Calculated properties

trigonal SrRuAlO6 (P312), neutral native Sr interstitial (Sr_i), 27-atom host supercell by hybrid DFT (HSE06) (remark: doubtful) → computed largest energy gap near the Fermi level 0.522 eV
CuSbTe (Pnma), (100) surface, 12.8 Å film by hybrid DFT (HSE06) → E_vac − E_CBM 3.9 eV
TiRh2Al3 (P4/mmm), (110) surface, 6.2 Å film by SOGGA → WF 4.5 eV
YCu2O4 (C2/c) by DFT (r2SCAN) → unit-cell parameter a 7.964 Å, lattice constant b 9.555 Å, unit cell dimension c 5.632 Å
trigonal Sc3RuCoGa4 (P3), Al incorporated on the Ga sublattice (Al_Ga) (4-fold site), substitution level 1/12 by hybrid DFT (HSE06) → mean density of states in a window of roughly ±0.4 eV centred on EF 0.392 states/eV per atom
L12 Ni3Sn (Pm-3m) by rSCAN → mean density of states in a window of roughly ±0.4 eV centred on EF 0.789 states/eV per atom
cotunnite-type SnCl2, Al incorporated on the Sn sublattice (Al_Sn), substitution level 1/8 by DFT-PBEsol → total spin magnetic moment of the cell 1 μ_B, maximum local spin moment 0.438 μ_B
Sc5O2 (C2/c), C substituting for O, 25% C by optB88-vdW → mean density of states in a window of roughly ±0.4 eV centred on EF 1.127 states/eV per atom
tetragonal ZrPt4Hg4 (I4/mmm) by WC → computed E_gap 0.0 eV
tetragonal Mo5Si3, Ge incorporated on the Si sublattice (Ge_Si) (next to 8 Mo and 2 Si), substitution level 1/18 by DFT (LDA) (remark: doubtful: it includes the strain energy of another functional's geometry) → ΔE_sub 1.0 eV
tetragonal NbPt12Al3 (P4/mmm), In incorporated on the Al sublattice (In_Al) (site 2 of 2), substitution level 1/6 by hybrid DFT (HSE06) → mean density of states in a window of roughly ±0.4 eV centred on EF 0.364 states/eV per atom
orthorhombic Mg3ZrPt2 (Pmc21), neutral C interstitial (C_i), 24-atom host supercell by DFT (r2SCAN) → largest host-atom relaxation distance 0.240 Å
orthorhombic Zr4C2NO (Cmmm) by DFT (r2SCAN) → aggregate shear-wave velocity VS 4.788 km/s, Debye temperature from elastic constants 678.8 K
tetragonal Ca2PtZn3Ga4 (P-4m2), neutral Pt-on-Ga antisite (Pt_Ga) (site 2 of 3), 30-atom cell, chemical potentials of the pure elements by DFT (r2SCAN) → energy of formation -1.0 eV
(11-20)-oriented rhombohedral ordered In0.25Al0.75As0.5Sb0.5 surface (R3m), film thickness 6.4 Å by MACE-MPA-0+D3(BJ) (machine-learned potential) → surface energy γ 0.7 J m-2
orthorhombic Mg2LaPt (Cmcm) by DFT-PBEsol → cell volume per atom 23 Å3/atom